Computed values

Crystal	Symmetry	Case	Theory	Remark	Surface energy [J/m²]
Heusler CuAuZn₂(111) surface	-	-	PBE	-	1.00
RaCuN(001) surface	No. 123	-	r2SCAN+rVV10	-	1.15
KAc₄AsTe₄(0001) surface	No. 166	another cut of the same face	r2SCAN	-	0.49
CsCl-type ScRu(110) surface	-	-	PBE	-	1.83
MgRh₃H₄(211) surface	No. 221	-	r2SCAN+rVV10	-	1.45
CsLaSeS(112̄0) surface	No. 156	-	r2SCAN+rVV10	-	0.66
La₂LuScO₆(010) surface	No. 12	-	r2SCAN	-	1.22
ReSiB₂P₃(202̄1) surface	No. 186	-	r2SCAN	may be polar	2.25
L12 Pt₃Ga(110) surface	No. 221	-	r2SCAN	-	1.84
YAl₂Ge₂(101̄0) surface	No. 164	-	PBE	-	0.88
NbPt	Cmcm	(110) surface	PBE	-	2.03
Ba₃Pb₅(110) surface	No. 63	-	PBE	-	0.38
ThGa2	P6/mmm	(10-11) surface	PBE	-	1.08
half-Heusler LiCdAs(211) surface	-	-	r2SCAN+rVV10	-	0.84
CsRbPtGe(210) surface	No. 11	-	r2SCAN+rVV10	-	0.36
ThOs(010) surface	No. 63	-	r2SCAN+rVV10	-	1.29